Simulation summary

Formula; Symmetry; Case; Method; Result
FeNb3Zr2; R-3m; Co substituting for Fe (Co_Fe), 1 in 4; GGA-PBEsol; near-Fermi-level density of states (DOS, window half-width ≈ 0.4 eV) 0.953 states/eV per atom
Mo4Pd5Pt3; C2; -; GGA-PBEsol; "near-Fermi-level density of states (DOS, window half-width ≈ 0.4 eV) 0.636 states/eV per atom; E_mix (ref. MoPt2 and MoPd2, both Immm) -15.07 meV/atom"
AlBa2Ga3; Fmmm; -; HSE; near-Fermi-level density of states (DOS, window half-width ≈ 0.4 eV) 0.472 states/eV per atom
NiAl2O4; I41/amd; H substituting for O, 1 in 16; r²SCAN; "near-Fermi-level density of states (DOS, window half-width ≈ 0.4 eV) 0.087 states/eV per atom; spin polarization around the Fermi energy -100 %; total spin moment ms of the cell 7 μ_B; highest spin moment of any atom 1.670 μ_B"